Computed values

When GeSi$_2$ [P$\bar{3}$m1, No. 164] (+1.2% (0001) biaxial strain) is calculated with HSE06 hybrid DFT, the unit-cell edge length a is 3.927 Å, the c-axis lattice parameter is 19.17 Å, the calculated density is 3.342 g/cm^3, the average nearest-neighbour interatomic distance is 2.385 Å, the shortest bond length from Ge to its first coordination sphere is 2.406 Å and the largest Ge–ligand distance in the first coordination shell is 2.466 Å.
When zirconium titanium gallium carbide (Zr$_5$TiGa$_2$C$_2$) [Amm2, No. 38] is calculated with r2SCAN meta-GGA, the unit-cell edge length a is 8.810 Å, the lattice constant b is 3.382 Å, the c-axis lattice parameter is 11.58 Å, the calculated density is 6.424 g/cm^3 and the average nearest-neighbour interatomic distance is 2.367 Å.